With r2SCAN+rVV10, we obtain for C18H20MnN4O8 (#2) a net magnetic moment μ of 0.10 μB/atom. Calculations on barium rhodium antimonide (Ba5RhSb2) (#55) with r2SCAN+rVV10 yield an average volume of barium atoms by Bader partitioning of 31.5 Å³, an average volume of rhodium atoms by Bader partitioning of 42.7 Å³ and an average volume of antimony atoms by Bader partitioning of 53.5 Å³. Calculations on tetragonal ErSi2 with DFT-r2SCAN yield a volume of 18.7 A^3/atom. With DFT-r2SCAN, we obtain for Pd8PtBi2 (Immm) a Bi 6p electron count per atom (filled states) of 3.0 and a mean energy of the filled bismuth 6p states measured from the Fermi level of -4.13 eV.